First-principles data

At the r²SCAN with HSE06 band edges level, Gd_{W} in monoclinic tungsten(VI) oxide in P21/c (atomic position 4e: 0.03, 0.03, 0.28) shows a unpaired electrons outside 4f shells (charge +3) of 0.00 and a unpaired electrons outside 4f shells (charge +2) of 1. At the r²SCAN with HSE06 band edges level, Pr_{Na} in orthorhombic RbNa2BO3 in Pmmn (remark: further charges may be stable) shows a unpaired electrons outside 4f shells (charge 0) of 2. According to r²SCAN with HSE06 band edges, v_{Dy} in rhombohedral RbDyO2 in R-3m has a unpaired electrons outside 4f shells (charge +3) of 2.